Calculated properties

Formula, Case, Theory, Remark, "Core-level Zn 2p3/2 binding-energy shift (relative to Zn bonded to 2 C in gaseous ZnEt2, after adding the adsorbate-free surface's work function) [eV]"
pristine Cu(111), "Zn atom (bonded to 2 C, and to 2 Cu of the surface) of intact adsorbed ZnEt2, coverage 0.67 per nm²", PBEsol ΔSCF on r2SCAN+rVV10 geometries, "not checked against measurements; at best metastable, as a reacted form is lower", -2.29